Calculated properties

We ran r²SCAN with HSE06 band edges on Mn on Te's site in P2Te2O9 in Cc (site 4a at 0.03 0.47 0.06) and found that its number of unpaired electrons in the +3 charge state is 2.
We ran r2SCAN on phosphorus dissolved at low concentration in tetragonal ordered Sn0.75Ge0.25 in P-4m2, #115 (remark: it replaces Sn; with a chemical potential of 0.0 eV for the replaced atom) and found that its E_sol relative to the pure solute element is 0.33 eV.
We ran DD-RSH-CAM on a chlorine vacancy in orthorhombic uranyl chloride in Pnma, #62 (remark: further charges may be stable) and found that its charge-state transition level (1+/0) referenced to the VBM is 2.58 eV and its charge-state transition level (1+/0) under the CBM is 2.80 eV.
We ran HSE06 on V_Ti-mediated Hf_Ti diffusion in titanium dioxide (anatase, charge state -4) (remark: The r2SCAN search in 216 sites also met a path whose top is at only about 2.3 eV; this method missed its lab check) and found that its E_mig (within the (1 0 -1) plane) is 2.83 eV.